DFT results

Compound & System & Functional & Remark & Result \\
\hline
AlN (wurtzite), Fe content 4.17% of cation sites & stress-free, one quasi-random Al46Fe2N48 cell, single domain & r2SCAN+rVV10 & this method missed its lab check & piezoelectric constant d33 5.1 pm/V; piezoelectric constant d31 -2.1 pm/V; piezoelectric constant d15 -2.5 pm/V; piezoelectric constant d33,f of a clamped film (along c) 3.90 pm/V \\
amorphous Ga-Zn oxide (Ga:Zn = 1:2) & O atom (bonded to 4 Zn; 3.44 Å from the defect) at interstitial H (charge +1; as a hydroxyl; nearest metals Ga at 2.4 Å, Zn at 2.5 Å, Zn at 2.6 Å, Ga at 2.8 Å and Zn at 3.1 Å) & r2SCAN & such values missed their lab check; a learned potential made the glass & quadrupole coupling C_Q of ¹⁷O 3.74 MHz; field-gradient asymmetry η 0.27 \\
freestanding (111)-oriented ZrO2 thin film 8 cation layers thick, cut from the ferroelectric orthorhombic Pca2_1 phase & polar axis c, with 1 × (F⁻ added on the positive face and O replaced by F on the negative face) per 46 Å² cell & r2SCAN+rVV10 & not checked against measurements & polar displacement in the film's middle as a share of the bulk's (along the bulk's direction) 103 %; polar displacement of the cations relative to the anions in the film's middle (in-plane magnitude) 0.236 Å; polar displacement of the cations relative to the anions in the film's middle (toward the positive face) 0.181 Å \\
SiO2 on Si(110) & Si dangling bond (backed by three Si, a centre of the Pb family) near the interface, 1.0 Å into the Si from interface 1, Fermi level at the VBM of Si, against H2 molecules & HISS & one site in one model; not checked against measurements & formation energy from the H-passivated site (charge +1) 1.08 eV; formation energy from the H-passivated site (charge 0) 1.24 eV; formation energy from the H-passivated site (charge -1) 2.50 eV \\